compound & space group & case & functional & remark & result \\
\hline
rhombohedral LaAlO$_3$ & - & lithium at the aluminum position (Li$_{Al}$) & HSE06 hybrid DFT & r2SCAN misplaces the host's 4f levels; the host's gap may be too narrow & (2+/0) transition level above the valence band 0.46 eV; (2+/0) transition level below the conduction band 5.02 eV; (0/2-) transition level above the valence band 0.75 eV; (0/2-) transition level below the conduction band 4.73 eV \\
free-standing 2H-WSe$_2$ monolayer with Au at the W site & - & - & rev-vdW-DF2 & such values missed their lab check & (1+/0) donor level above the valence band 0.34 eV \\
hafnon (HfSiO$_4$) & - & titanium in an interstitial position (Ti$_{i}$) & G₀W₀@r2SCAN + r2SCAN relaxation energies & a lower state may be missing; less sure for a partly filled d or f shell; an unsure finite-size correction; the host's gap may be too narrow; not converged with the cell's size; not checked against measurements & (4+/3+) transition level above the valence band 2.47 eV \\
rutile SnO$_2$ & - & iridium at the tin position (Ir$_{Sn}$), net spin moment: 2 μB for charge +1, 1 μB for charge 0 & DD-r2SCAN & - & (1+/0) donor level above the valence band 2.19 eV; (1+/0) donor level below the conduction band 1.80 eV \\
C-type Sc$_2$O$_3$ & - & scandium vacancy (V$_{Sc}$), Sc site with O coordination number 6 and average bond distance 2.12 Å, supercell moment 1 μB for charge 0, 0 μB for charge -1 & DD-r2SCAN & one charge is never the lowest (negative U) & (0/1-) acceptor level above the valence band 2.50 eV; (0/1-) acceptor level below the conduction band 4.21 eV \\
bixbyite In2O3 & Ia-3 & Mo on In's site next to interstitial F, in its lowest form at each charge & HSE06 hybrid DFT & not checked against measurements & (1+/0) donor level above the valence band 2.56 eV; ∂(ε(+1/0) − E$_{VBM}$)/∂P 1 meV/GPa; d(E$_C$ − E$_T$)/dp, +1/0 level 36 meV/GPa \\
Pd interstitial within a freestanding 2H-MoSe$_2$ monolayer & - & - & r2SCAN+rVV10 & the same atoms are lower as another defect; such values missed their lab check & (0/1-) acceptor level above the valence band 1.42 eV; (0/1-) acceptor level below the conduction band 0.15 eV; ε(0/-1) − E$_{vac}$ -4.16 eV; (1-/2-) double acceptor level above the valence band 2.12 eV; (1-/2-) double acceptor level below the conduction band -0.55 eV; ε(-1/-2) − E$_{vac}$ -3.46 eV \\
MoS$_2$ (2H, freestanding monolayer, 2% biaxial tension) with P in place of one S atom & - & - & HSE06 hybrid DFT & the carrier is lower when delocalised; such values missed their lab check & (1+/0) donor level above the valence band -0.32 eV; (1+/0) donor level below the conduction band 2.07 eV; ε(+1/0) − E$_{vac}$ -6.60 eV \\
ferroelectric LiNbO$_3$ & - & fluorine in an interstitial position (F$_{i}$) & DD-RSH-CAM & a lower state may be missing; the guest may have taken a host atom's site; this method missed its lab check & (3+/2+) triple donor level above the valence band 2.20 eV; (3+/2+) triple donor level below the conduction band 4.00 eV; (2+/1+) double donor level above the valence band 2.53 eV; (2+/1+) double donor level below the conduction band 3.66 eV; (1+/1-) transition level above the valence band 3.37 eV; (1+/1-) transition level below the conduction band 2.82 eV \\
4H-SiC & - & sulfur at the carbon position complexed with nitrogen in an interstitial position (S$_{C}$–N$_{i}$), most favourable atomic arrangement for each defect charge & DD-r2SCAN & not checked against measurements & (1+/1-) transition level above the valence band 2.97 eV; ∂(ε(+1/-1) − E$_{VBM}$)/∂P 5 meV/GPa; d(E$_C$ − E$_T$)/dp, +1/-1 level -2 meV/GPa \\
an extra Ir atom in amorphous Sc2O3 & - & mean over cells' lowest sites & r2SCAN+rVV10 on r2SCAN geometries & not checked against measurements; a learned potential made the glass & (3+/2+) triple donor level above the valence band 1.74 eV; (2+/1+) double donor level above the valence band 1.82 eV; (1+/1-) transition level above the valence band 2.74 eV \\
hexagonal GeO$_2$ & - & iron in an interstitial position (Fe$_{i}$) & DD-RSH-CAM & a lower state may be missing; less sure for a partly filled d or f shell; the host's gap may be too wide; this method missed its lab check & (3+/2+) triple donor level above the valence band 2.71 eV; (3+/2+) triple donor level below the conduction band 5.67 eV; (2+/0) transition level above the valence band 6.35 eV; (2+/0) transition level below the conduction band 2.02 eV; (0/2-) transition level above the valence band 7.56 eV; (0/2-) transition level below the conduction band 0.81 eV \\
ordered ZnSe$_{0.25}$S$_{0.75}$ & #215 & chlorine at the selenium position (Cl$_{Se}$), chemically ordered alloy & r2SCAN with HSE06 band edges + a hydrogenic model with r2SCAN's band mass & the host's gap may be too narrow; this method missed its lab check & (1+/0) donor level above the valence band 3.00 eV; (1+/0) donor level below the conduction band 0.03 eV \\
diamond cubic Si & Fd-3m & In on Si's site next to In on Si's site, net spin 0 μB at charge 0 and 1 μB at charge -1 & HISS & this method missed its lab check & (0/1-) acceptor level above the valence band 0.94 eV; (0/1-) acceptor level below the conduction band 0.48 eV \\
ordered Mg$_{0.25}$Zn$_{0.75}$Se & #215 & carbon at the magnesium position (C$_{Mg}$), chemically ordered alloy & DD-RSH-CAM & - & (2+/1+) double donor level above the valence band 1.37 eV; (2+/1+) double donor level below the conduction band 2.00 eV; (1+/1-) transition level above the valence band 2.07 eV; (1+/1-) transition level below the conduction band 1.30 eV; (1-/2-) double acceptor level above the valence band 2.82 eV; (1-/2-) double acceptor level below the conduction band 0.55 eV \\
rhombohedral YOF & - & selenium at the fluorine position (Se$_{F}$) & HSE06 hybrid DFT & an unsure finite-size correction; the host's gap may be too narrow; not checked against measurements & (5+/1+) transition level above the valence band 1.92 eV; (5+/1+) transition level below the conduction band 4.72 eV \\
wurtzite AlN & P63mc & vanadium (V, which isn't a vacancy) on Al's site, net spin 0 μB at charge +2 and 1 μB at charge +1 & HISS & this method missed its lab check & (2+/1+) double donor level above the valence band 1.36 eV; (2+/1+) double donor level below the conduction band 5.25 eV \\
ZrSiO$_4$ & #141 & molybdenum at the silicon position (Mo$_{Si}$) & DD-RSH-CAM & less sure for a partly filled d or f shell; the carriers may be the host's own; a charge may not be stable & (1-/2-) double acceptor level above the valence band 7.41 eV; (1-/2-) double acceptor level below the conduction band 0.59 eV; (2-/4-) transition level above the valence band 7.55 eV; (2-/4-) transition level below the conduction band 0.45 eV \\
1T-HfS2 & P-3m1 & Pb on Hf's site & HSE06 hybrid DFT & spin-orbit coupling matters here, and is left out; a lower state may be missing; a charge may not be stable & (0/1-) acceptor level above the valence band 0.86 eV; (0/1-) acceptor level below the conduction band 1.01 eV \\
zinc-blende GaAs & #216 & beryllium at the gallium position complexed with the gallium vacancy (Be$_{Ga}$–V$_{Ga}$), overall spin moment 0 μB when the defect charge is 0, 1 μB when it is -1, metastable arrangement when it is -1 & DD-r2SCAN & the same atoms are lower as another defect; the spin is unsure; may be a broken-symmetry spin state & (0/1-) acceptor level above the valence band 0.35 eV; (0/1-) acceptor level below the conduction band 1.00 eV \\
zinc-blende GaP & F-43m & Os on Ga's site, net spin 0 μB at charge +1 and 1 μB at charge 0 & DD-r2SCAN & - & (1+/0) donor level above the valence band 1.00 eV; (1+/0) donor level below the conduction band 1.36 eV \\
luzonite Ga3AlAs4 & P-43m & interstitial Li, an ordered alloy & DD-RSH-CAM + a hydrogenic model with r2SCAN's band mass & a lower state may be missing; this method missed its lab check & (1+/0) donor level above the valence band 1.89 eV; (1+/0) donor level below the conduction band 0.00 eV \\
single Ir interstitial in amorphous SiOₓ, x = 1.75 & - & lowest-energy site per supercell, averaged over supercells & PBEsol on r2SCAN geometries & not checked against measurements; the glass is a bond-switching model; a charge between them is left out, as it didn't stay on the guest; inside a band & (3+/1+) transition level above the valence band -0.28 eV \\
YAG (Y3Al5O12) & Ia-3d & Rh on Y's site & HSE06 hybrid DFT & less sure for a partly filled d or f shell; the host's gap may be too narrow & (1-/2-) double acceptor level above the valence band 4.56 eV; (1-/2-) double acceptor level below the conduction band 1.73 eV \\
an extra In atom in amorphous La2O3 & - & mean over cells' lowest sites & HSE06 on r2SCAN geometries & not checked against measurements; a learned potential made the glass; this method may prefer other sites & (3+/1+) transition level above the valence band 2.30 eV \\
interstitial Co impurity in hydrogenated silicon carbonitride dielectric (amorphous SiCN:H, [H] = 21 at.%) & - & lowest-energy site per supercell, averaged over supercells & r2SCAN+rVV10 on r2SCAN geometries & not checked against measurements; the glass is a bond-switching model; the guest binds to a flaw of the glass in some cells; inside a band & (3+/2+) triple donor level above the valence band -0.48 eV \\
rutile TiO$_2$ & #136 & molybdenum in an interstitial position (Mo$_{i}$) & DD-RSH-CAM & a lower state may be missing; less sure for a partly filled d or f shell; the guest may have taken a host atom's site; this method missed its lab check & (5+/3+) transition level above the valence band 2.94 eV; (5+/3+) transition level below the conduction band 1.18 eV \\
baddeleyite-type HfO$_2$ & - & silicon at the hafnium position complexed with the oxygen vacancy (Si$_{Hf}$–V$_{O}$), on O bonded to 3 Hf at 2.08 Å on average, magnetization 1 μB per cell at charge +1 and 0 μB per cell at charge 0, not the lowest-energy form at charge +1 & HSE06 hybrid DFT & one charge is never the lowest (negative U) & (1+/0) donor level above the valence band 3.37 eV; (1+/0) donor level below the conduction band 2.35 eV \\
cubic AlAs & - & nickel at the aluminum position (Ni$_{Al}$), most favourable atomic arrangement for each defect charge & r2SCAN meta-GGA & not checked against measurements & (0/1-) acceptor level above the valence band 0.67 eV; ∂(ε(0/-1) − E$_{VBM}$)/∂P 11 meV/GPa; d(E$_C$ − E$_T$)/dp, 0/-1 level -31 meV/GPa \\
A-La$_2$O$_3$ & - & iridium at the lanthanum position (Ir$_{La}$) & DD-RSH-CAM & spin-orbit coupling matters here, and is left out; less sure for a partly filled d or f shell; r2SCAN misplaces the host's 4f levels; the host's gap may be too wide & (2-/4-) transition level above the valence band 4.80 eV; (2-/4-) transition level below the conduction band 1.43 eV \\
In_i in amorphous Zr$_2$Al$_2$O$_7$ & - & lowest-energy site per supercell, averaged over supercells & PBEsol on r2SCAN geometries & not checked against measurements; a learned potential made the glass; charge or spin leaves the guest in some cells & (1+/0) donor level above the valence band 3.24 eV \\
orthorhombic SrBi$_2$Ta$_2$O$_9$ & #36 & chromium in an interstitial position (Cr$_{i}$) & G₀W₀@r2SCAN + r2SCAN relaxation energies & a lower state may be missing; less sure for a partly filled d or f shell; an unsure finite-size correction; the host's gap is unsure; not converged with the cell's size; not checked against measurements & (6+/5+) transition level above the valence band 1.11 eV \\